First-principles data

crystal  space group  system  theory  remark  result
trigonal Cd2HgSSe2(11-20)  P3m1, #156  10.6 Å thick film  HSE06  -  ionisation energy 6.11 eV
beta-diboron trioxide  Cmc2_1, #36  Br incorporated on the O sublattice (Br_O) (3-fold site), site fraction 1/18  r²SCAN  -  net spin magnetization integrated over the cell 1 μ_B; maximum local spin moment 0.151 μ_B
orthorhombic Sr2HfS4  Pbam, #55  Te incorporated on the S sublattice (Te_S) (next to 2 Hf), site fraction 1/16  DD-r²SCANH  -  calculated maximum bandgap in the neighbourhood of the Fermi energy 2.778 eV; calculated occupied-unoccupied gap 2.778 eV
tetragonal SrRhCoSi2  I-4m2, #119  neutral Rh-on-Co antisite (Rh_Co), vs. pure elements, 25 atoms/cell  AM05  doubtful: it includes the strain energy of another functional's geometry  defect formation energy -1.07 eV
triclinic InSb3S2Te4  P1, #1  -  HSE06+D3(BJ)  doubtful: it includes the strain energy of another functional's geometry  formation enthalpy -0.16 eV per atom
tetragonal ScHfSb  P4/nmm, #129  In incorporated on the Sb sublattice (In_Sb), site fraction 1/8  optB88-vdW  -  DOS near EF (about ±0.4 eV) 0.811 states/eV per atom
rhombohedral MoPd3(11-20)  R-3m, #166  4.1 Å thick film  PBEsol  -  calculated bandgap energy 0.00 eV
monoclinic InGa4Al(100)  C2/m, #12  13.5 Å thick film  PBEsol  -  E_vac − EF 4.03 eV
monoclinic Ba2Mg2ScBi4(001)  C2/m, #12  21.6 Å thick film  r²SCAN  -  E_vac − EF 2.65 eV
Zr2NiZn3  -  (10-10) slab, around 9 Å in thickness, indices relative to the ordered structure's axes  PBEsol  -  lattice constant a 5.082 angstrom; b 8.211 angstrom; mean NN distance 2.637 angstrom; thickness between the outermost atoms 7.414 angstrom
rhombohedral SrCa2Zn2Si2(11-20)  R-3m, #166  6.3 Å thick film  HSE12s  -  calculated bandgap energy 0.00 eV
In8Se  I4/mmm  (110) surface, 16.0 Å film  HSE06  -  calculated bandgap energy 0.00 eV
tetragonal Hf2NiSi2(100)  P4/mbm, #127  12.3 Å thick film  HISS  doubtful: it includes the strain energy of another functional's geometry  γ_surf 2.29 J m-2
orthorhombic ordered Hf0.75Ti0.25N  Cmmm, #65  -  N12  -  DOS near EF (about ±0.4 eV) 0.385 states/eV per atom
rhombohedral BaRhAg2In4(11-20)  R-3m, #166  4.6 Å thick film  HSE06  -  DOS near EF (about ±0.2 eV) 0.443 states/eV per atom
Fr4Mg2Se3S  Cm  -  HSE06  -  ρ 5.249 g cm⁻³; mean NN distance 3.005 angstrom; lattice constant a 16.29 angstrom; b 6.785 angstrom; unit-cell parameter c 7.745 angstrom; conventional unit cell angle β 116.6 °
Ru4Ni3  C2/m  (001) surface, 15.2 Å film  PBEsol  -  E_vac − EF 4.80 eV
CaAsSe3  P1  -  r²SCAN  -  calculated maximum bandgap in the neighbourhood of the Fermi energy 1.385 eV; calculated occupied-unoccupied gap 1.385 eV
NbNi2Sn  Fm-3m  (110) surface, 8.7 Å film  HSE06  -  DOS near EF (about ±0.2 eV) 0.400 states/eV per atom
tetragonal HfNb2Ga2(100)  P4/mbm, #127  17.5 Å thick film  vdW-DF-C09  -  DOS near EF (about ±0.2 eV) 0.868 states/eV per atom
monoclinic In2GaP3  C2/m, #12  -  PET-OMat-S (machine-learned potential)  -  V/N 19.8 Å3/atom
tetragonal BaZn2Bi2  I4/mmm, #139  neutral vacant Bi site (Va_Bi), 25-atom simulation cell  HSE12s  -  DOS near EF (about ±0.4 eV) 0.239 states/eV per atom
monoclinic HfZr2Ti3N6  P2/m, #10  neutral vacant Ti site (Va_Ti) (site 2 of 2), vs. pure elements, 24 atoms/cell  SevenNet-0 (machine-learned potential)  -  defect formation energy 2.97 eV
TaTi2C2Si  P-3m1  neutral Si-on-C antisite (next to 3 Ta and 3 Ti), 48-atom cell  MS0  -  DOS near EF (about ±0.4 eV) 0.261 states/eV per atom
monoclinic Sr2GaSbP(010)  P2_1/m, #11  6.6 Å thick film  HSE06  -  DOS near EF (about ±0.2 eV) 0.368 states/eV per atom
CsAuS  Cmcm  (010) surface, 8.4 Å film  r²SCAN  -  γ_surf 0.23 J m-2
Sr2Sc2Bi2S  I4/mmm  (100) surface, 9.7 Å film  HSE06  -  DOS near EF (about ±0.2 eV) 0.690 states/eV per atom
tetragonal Sc3Pd2Cu(110)  P4/mmm, #123  4.6 Å thick film  HSE06  -  DOS near EF (about ±0.2 eV) 0.617 states/eV per atom
Ta2W2MoS10  -  neutral vacant S site (Va_S) (next to 1 Ta and 2 W) in a sheet, vs. pure elements, 30 atoms/cell  rev-vdW-DF2  doubtful: it includes the strain energy of another functional's geometry  defect formation energy 3.45 eV
TaMoCN  P3m1  -  r²SCAN  -  lattice constant a 2.932 angstrom; unit-cell parameter c 11.50 angstrom
Al5PSb2As2  Cm  -  WC  -  direction-averaged hole mass mh (harmonic mean) 0.320 m₀; ΔH_mix relative to Al5PAs4 (Imm2) and Al5PSb4 (Imm2) 17.13 meV/atom
Hf3RhCu2Al3  P31m  Ru substituting for Rh, 1 in 6  r²SCAN  -  lattice constant a 6.474 angstrom; unit-cell parameter c 4.057 angstrom; mean distance between the dopant and its 9 nearest neighbours 2.622 angstrom; relative variation of the volume per atom 0.070 %